Calculated properties

r2SCAN+rVV10 predicts that the etch step (*Ge)2GeF2 + Cl(g) → (*Ge)GeClF2 + *Ge• (Cl• breaking the Ge-Ge back bond; once the site has reacted with 1 F2) on Ge(100)-(2×1), with one F on each dimer atom (1.28 nm² cell) (remark: its electronic state is in doubt) has a r(Ge–Cl) for the newly formed bond, product of 2.12 Å.